Calculated properties

Compound & System & Method & Remark & Result \\
\hline
amorphous Ga2O3 & O atom (of a hydroxyl; neighbours Ga at 1.88 Å (which has 4 O), Ga at 1.88 Å (5 O); H at 1.015 Å; 1.01 Å from the defect) at interstitial H (charge -1; as a hydroxyl; nearest metals Ga at 2.4 Å, Ga at 2.4 Å, Ga at 2.5 Å, Ga at 3.0 Å and Ga at 3.2 Å) & HSE06 on r²SCAN geometries & such values missed their lab check; a learned potential made the glass; metals trap two of the electrons & quadrupole coupling C_Q of ¹⁷O 7.18 MHz; field-gradient asymmetry η 0.44 \\
amorphous Ga-Zn oxide (Ga:Zn = 1:1) & O atom (bonded to 2 Ga and 1 Zn at 1.81 to 1.93 Å), defect-free, quenched sample 5 & HSE06 on r²SCAN geometries & such values missed their lab check; a learned potential made the glass & quadrupole coupling C_Q of ¹⁷O 5.69 MHz \\